- Nb2VIr5 [Amm2]: optB88-vdW (remark: doubtful: it includes the strain energy of another functional's geometry) E_mix (ref. V3Ir5 and Nb3Ir5, both Amm2) -23.22 meV atom⁻¹